Calculated properties

AuCu₁₄Zn (Amm2, orthorhombic), neutral interstitial carbon, 48-atom cell
functional: PBEsol
density of states within about 0.4 eV of the Fermi level: 0.297 states/eV per atom